First-principles data

one-shot HSE06 on r²SCAN+rVV10 orbitals and geometries run on free-standing (010)-cut slab of Pbca TiO2 (brookite) containing 2 layers of metal atoms, indexed on a 9.2 × 5.4 × 5.1 Å cell, bare (remark: not checked against measurements; the film left that phase as it relaxed, and what it became depends on the search; these methods wrongly put other TiO2 phases below rutile) finished: total energy minus that of the bulk rutile (P42/mnm) phase = 529.0 meV per cation